First-principles data

amorphous InGaZnO4 (cooled at 3 K/ps), Zn atom (bonded to 4 O at 1.86 to 2.09 Å), defect-free, quenched sample 2; r2SCAN with semicore states (remark: such values missed their lab check; a learned potential made the glass); QCC C_Q for Zn-67 -27.1 MHz